Simulation summary

Compound; Space group; System; Method; Remark; Effective E_f of the defect in stoichiometric material at low T [eV]
Pd2Si; P-62m, hexagonal; silicon interstitial (Si_i); r2SCAN + dilute-defect thermodynamics; "not checked against measurements; the crystal distorts easily, so it may depend on the cell; a host atom left its site as it relaxed; may not be converged with the cell's size; may depend on the cell's size"; 0.76